Computed values

transition state of the gas-phase reaction Hf(N(CH3)2)3Cp + cyclo[NHSiH2NHSiH2] → Hf(NHSiH2NHSiH2(cyclo[CHCHCHCHCH]))(N(CH3)2)3, singlet path; second reactant: a molecular model of a silazane ring of two Si; surface modeled: silicon nitride; ωB97X-D3(BJ) (remark: another of the model's groups binds in the highest saddle, which may lie too low); C-Si Mayer bond order (additional bond between the two reactants) 0.18; total Hirshfeld charge on the first reactant's atoms 0.02 e